Substitutional Br on the S site (Br_S) (site 2 of 4) in Y5S7 (space group #12) (substituted fraction x = 1/21) was studied in rev-vdW-DF2, where its D(E) averaged from about 0.4 eV below to about 0.4 eV above EF equals 0.249 states/eV per atom. A neutral C interstitial in La4Pt (space group I4/m) (25-atom cell) was studied in HISS, where its D(E) averaged from about 0.4 eV below to about 0.4 eV above EF equals 0.932 states/eV per atom. Within LDA, Ba3Hf2ZrO9 (space group P-3m1) is found to have a theoretical widest DOS gap near the Fermi level EF of 3.370 eV and a theoretical occupied-unoccupied gap of 3.370 eV. A (10-10) slab of Cu2LaMg (thickness ≈ 8 Å) was studied in PBEsol+SOC, where its D(E) averaged from about 0.2 eV below to about 0.2 eV above EF equals 0.727 states/eV per atom.